Simulation summary

thermal ALD of Ir on Ir(111) from Ir(acac)(CO)2, then N2O, doses: 10 Pa for 2 s then 100 Pa for 10 s, with 5 s purges, acac: acetylacetonate
functional: a mean-field microkinetic model on rev-vdW-DF2 (worse than guessing on published processes)
remark: this model missed its lab check; the model has no sink for the precursor's carbon, so any that stays limits growth; no growth of Ir, with solid C favoured; that may be false, as this functional puts deposition too far uphill
net per-cycle Ir growth at 100 °C: 0.00 atoms/nm²

IrSi thermal ALD (IrH(PF3)4 → SiH3Cl pulse sequence) on IrSi(011) (Si-terminated, b < a < c), doses: 10 Pa for 2 s then 100 Pa for 10 s, with 5 s purges
functional: a mean-field microkinetic model on r2SCAN+rVV10//rev-vdW-DF2 (worse than guessing on published processes)
remark: this model missed its lab check; growth from the precursor alone may be false; saturation is unsure, as dense layers rebuild the surface; no growth of IrSi, with solid SiP favoured; that may be false, as this functional puts deposition too far uphill; not yet steady
net per-cycle Ir growth at 400 °C: 0.0085 atoms/nm²
net per-cycle Si growth at 400 °C: 0.014 atoms/nm²